Crystal  Space group  Functional  Remark  Result
La4Au2O (lanthanum gold oxide)  No. 227  r2SCAN+rVV10  -  area-averaged γ of the equilibrium crystal shape (ECS) 1.06 J/m²; particle flatness (Wulff model) 1; elongation ratio of the Wulff shape 1; degree of sphericity of the equilibrium crystal habit 0.99; formation energy E_f of 5 nm NPs -1.163 eV per atom
Ag2HgSiSe4  No. 121  PBEsol  -  area-averaged γ of the equilibrium crystal shape (ECS) 0.246 J/m²; percentage of total facet area from the dominant form in the equilibrium morphology 73 %; particle flatness (Wulff model) 1.27; elongation ratio of the Wulff shape 1; degree of sphericity of the equilibrium crystal habit 0.89; formation energy E_f of 5 nm NPs -0.177 eV per atom
Zr3AlC2 MAX phase  P63/mmc  r2SCAN  -  area-averaged γ of the equilibrium crystal shape (ECS) 2.02 J/m²; percentage of total facet area from the dominant form in the equilibrium morphology 49 %; particle flatness (Wulff model) 1; elongation ratio of the Wulff shape 1.07; degree of sphericity of the equilibrium crystal habit 0.93; formation energy E_f of 5 nm NPs -0.593 eV per atom
intermetallic Hf2TcIn  No. 225  r2SCAN+rVV10  with most of the surface rearranged  area-averaged γ of the equilibrium crystal shape (ECS) 1.84 J/m²; particle flatness (Wulff model) 1; elongation ratio of the Wulff shape 1; degree of sphericity of the equilibrium crystal habit 0.96; formation energy E_f of 5 nm NPs -0.011 eV per atom
BaGaN (barium gallium nitride)  No. 129  r2SCAN+rVV10  -  area-averaged γ of the equilibrium crystal shape (ECS) 0.51 J/m²; particle flatness (Wulff model) 1; elongation ratio of the Wulff shape 1.08; formation energy E_f of 5 nm NPs -0.535 eV per atom
ScB4  P4/mbm  r2SCAN+rVV10  -  area-averaged γ of the equilibrium crystal shape (ECS) 1.98 J/m²; percentage of total facet area from the dominant form in the equilibrium morphology 61 %; particle flatness (Wulff model) 1.07; elongation ratio of the Wulff shape 1; degree of sphericity of the equilibrium crystal habit 0.92; formation energy E_f of 5 nm NPs -0.382 eV per atom
V5B6  Cmmm  PBEsol  -  area-averaged γ of the equilibrium crystal shape (ECS) 3.716 J/m²; particle flatness (Wulff model) 1.02; elongation ratio of the Wulff shape 1.06; degree of sphericity of the equilibrium crystal habit 0.93; formation energy E_f of 5 nm NPs -0.636 eV per atom
W2Al3Ge  C2  r2SCAN  -  area-averaged γ of the equilibrium crystal shape (ECS) 2.008 J/m²; percentage of total facet area from the dominant form in the equilibrium morphology 24 %; particle flatness (Wulff model) 1.02; elongation ratio of the Wulff shape 1.04; degree of sphericity of the equilibrium crystal habit 0.94; formation energy E_f of 5 nm NPs 0.157 eV per atom